First-principles data

GGA-PBEsol run on orthorhombic SrCuO2 finished: average DOS within approximately ±0.2 eV of the Fermi level = 0.731 states/eV per atom, degree of spin polarisation around EF = -0.86 %, largest on-site spin moment = 0.086 Bohr magnetons
vdW-DF2 run on tin disulfide (SnS2) (space group R-3m), at a pressure of 2 GPa finished: theoretical band gap = 0.49 eV; vs experiment: SnS2 (P-3m1): band gap = 2.1 eV (n-type)
MACE-MPA-0 (machine-learned potential) run on Ir2PtMn (space group Pmmm) finished: Debye temperature from elastic constants = 342.8 K
HSE run on Sc5SiSeS3 (space group Cm), -2.4% biaxial strain in the (010) plane finished: average DOS within approximately ±0.2 eV of the Fermi level = 0.331 states/eV per atom, strain energy per atom = 17.43 meV per atom, mean in-plane stress σ∥ (positive = tensile) = -6.672 GPa
BEEF-vdW run on EuGe2P2 (space group R-3m) finished: average DOS within approximately ±0.2 eV of the Fermi level = 0.435 states/eV per atom, degree of spin polarisation around EF = 92.96 %, largest on-site spin moment = 6.610 Bohr magnetons
r²SCAN run on RuBiO3 (space group Pm-3m), on the lattice of CrBiO3 finished: average DOS within approximately ±0.4 eV of the Fermi level = 0.734 states/eV per atom
PET-OMat-S (machine-learned potential) run on NiPtIr12 (space group P-1) finished: lowest Γ-point phonon frequency excluding acoustic modes (imaginary reported as negative) = 87.94 cm-1
PET-OMat-S (machine-learned potential) run on AgNi6Au (space group P4/mmm) finished: G_Hill = 67.72 GPa, polycrystalline Young's modulus (Hill) = 180.1 GPa, elastic constant C11 = 230.1 GPa, elastic constant C12 = 149.9 GPa, elastic constant C13 = 149.5 GPa, elastic constant C33 = 229.4 GPa
HSE run on FeCoNi6 (space group P4/mmm) finished: theoretical band gap = 0.00 eV
r²SCAN run on MgBeMn2Te4 (space group Cm), +1.5% [010] uniaxial strain finished: net spin moment = 0.00 μB per atom
SCAN+rVV10 run on Ta6Bi2P (space group P-62m) finished: volume per atom = 18.3 Å3/atom
r2SCAN-L run on Zr4B3C (space group Pm-3m) finished: formation energy per atom = -0.56 eV/atom